{"formula": "α-cristobalite SiO₂(101) with 4.9 Q3 silanols per nm²", "case": "etch step (*O)3Si(OH) + HF(g) + H2O(g) → (*O)2SiF(OH) + *OH + H2O(g) (HF breaking the Si-O back bond, with H2O as the proton's relay), surface unit cell of 1.63 nm²", "xc": "RPBE//r2SCAN+rVV10", "remark": "not checked against measurements; a better way to the gas may need less", "desorption energy (E_des) of the gas-phase product [eV]": 0.24}